Simulation summary

When SiH2OC(CH3)(CHC(CH3)(O))* on Ru(10-11) is calculated with rev-vdW-DF2 (remark: some starts fell apart, so it may be short-lived), the O-Si bond length within the adsorbate is 1.87 Å and the longest Si-H bond length within the adsorbate is 1.72 Å.